* 4H-SiC, Pt_i defect, polytype 4H, total charge Q = -2: DFT (r2SCAN) (remark: such values missed their lab check) initial-state C 1s binding-energy shift from the perfect crystal (one atom 2.0 Å from the defect's centre, the lower in value of 2 sorts there) -1.52 eV, initial-state C 1s binding-energy shift from the perfect crystal (one atom 2.0 Å from the defect's centre, the higher in value of 2 sorts there) -1.16 eV, initial-state C 1s binding-energy shift from the perfect crystal (one atom 2.4 Å from the defect's centre) -0.39 eV, initial-state C 1s binding-energy shift from the perfect crystal (one atom 2.8 Å from the defect's centre) -0.53 eV, initial-state C 1s binding-energy shift from the perfect crystal (one atom 3.0 Å from the defect's centre) -0.86 eV, initial-state C 1s binding-energy shift from the perfect crystal (one atom 3.3 Å from the defect's centre, the lower in value of 2 sorts there) -0.98 eV